a (10-11)-oriented InCrO3 surface (R-3, rhombohedral) (8.6 Å slab) was studied in DFT-HSE06, where its net moment equals 0.40 μB/atom.
a (100)-oriented UCuBi2 surface (P4/nmm, tetragonal) (4.5 Å slab) was studied in DFT-HSE06 (remark: not the ground state), where its net moment equals 0.75 μB/atom.
Within DFT-r2SCAN, a (100)-cut slab of Co3PtNi2 (roughly 11 angstroms thick, using the ordered phase's crystallographic axes, outermost nickel atoms replaced by palladium) is found to have a net moment of 1.21 μB/atom.
Within SOGGA, a freestanding sheet of CoC4N2H8O4 (C2/m, monoclinic) (1 layer thick) is found to have a net moment of 0.16 μB/atom.
Within DFT-r2SCAN, a (10-11)-oriented ilmenite-type NaMnCl3 surface (5.4 Å slab) is found to have a net moment of 1.00 μB/atom.
a (001)-oriented MnCo4Ge6 surface (I-42m, tetragonal) (4.3 Å slab) was studied in DFT-PBEsol, where its net moment equals 0.31 μB/atom.
Within DFT-HSE06, a (001) film of NiCu (about 12 Å thick, with Mn for the outermost Cu) is found to have a net moment of 1.02 μB/atom.
a (001)-oriented MoCo2 surface (Cmcm, orthorhombic) (8.2 Å slab) was studied in DFT-PBEsol, where its net moment equals 0.25 μB/atom.